DFT results

[r²SCAN] Y-Ni-Sn compound Y₄Ni₃Sn (Pmm2): average Bader volume of Y = 17.4 Å3, average Bader volume of Ni = 24.7 Å3, average Bader volume of Sn = 32.8 Å3